With HSE06, we obtain for interstitial oxygen in a stack of amorphous HfO₂ sandwiched between TiN(001) electrodes with 5.2 more O atoms per nm² (N = 8.6×10¹³ cm⁻², inside the electrode at 2.3 Å from interface 1) (remark: one site in one model; the defect moves or rebonds away from this site; not checked against measurements) a formation energy at the electrode's Fermi level (against O2 molecules) of 0.67 eV.